Simulation summary

At the r²SCAN level, F5GaSr [P212121] shows a mean electron effective mass of 0.58 m_e.

At the r²SCAN level, CdF8Y2 [C2/m] shows a hole mass (along b) of 5.8 m_e, a hole mass (at 11° from [10−1]) of 13 m_e and a hole mass (at 29° from the normal to the ab plane) of 20 m_e.

At the r²SCAN level, AlBaMg2 [Cmcm] shows a reflectance (450 nm) of 64 %, a reflectance (550 nm) of 62 %, a reflectance (633 nm) of 59 % and a reflectance (650 nm) of 59 %.

At the r²SCAN level, Co3Sn5Ge [C2/m] shows a nearest neighbours (Co–Ge) of 2.30 Å and a nearest neighbours (Co–Sn) of 2.45 Å.

According to r2SCAN+rVV10, I6In2RbTb [R3] has an electron density of states mass of 5.0 m_e, an effective density of conduction states at 300 K of 2.8e+20 per cm³, a distance to the next conduction band of 0.00 eV, a hole mass of 0.87 m_e, a hole density of states mass of 0.85 m_e and an effective density of valence states at 300 K of 2e+19 per cm³.

At the r²SCAN level, filled skutterudite As12LaOs4 shows a unscreened plasma energy of free electrons of 2.00 eV, a lowest plasmon of 18.33 eV, a sunlight absorbed by an opaque piece of 57 %, a daylight through a 10 nm film of 25 % and a mean interband ε2 from 800 to 2500 nm of 4.1.

According to r²SCAN, Hf3Cu2Al3 [Cmcm] has a permittivity at 633 nm (ε1) of -2.9 and a permittivity at 633 nm (ε2) of 16.

At the r2SCAN shifted to the HSE06 gap level, YbCmV2O8 [I-4m2] shows a refractive index at long wavelengths of 1.94, an electronic permittivity of 3.78, a refractive index at 589 nm of 1.98, a birefringence at long wavelengths of 0.128, a birefringence at 589 nm of 0.135 and a Abbe number of 36.

At the r²SCAN level, MgSiSr [Pnma] shows a distance to the next valence band of 0.00 eV.

According to r²SCAN, MoNiZr2 [P4/mmm] has a states at the Fermi level per eV per atom of its element (Zr 4d) of 0.64, a states at the Fermi level per eV per atom of its element (Mo 4d) of 1.13 and a states at the Fermi level per eV per atom of its element (Ni 3d) of 0.41.

According to r²SCAN, BiLaPd6 [P4/mmm] (remark: metallic, and in good metals electrons carry most of the heat) has a bulk over shear modulus of 3.04, a longitudinal sound speed of 4.02 km/s, a transverse sound speed of 1.92 km/s, a mean sound speed of 2.16 km/s, a Debye temperature of 246 K and a minimum lattice thermal conductivity of 0.64 W/(m K).

At the r²SCAN level, SrIrAl [Pbcm] shows a mean interband ε2 from 800 to 2500 nm of 25.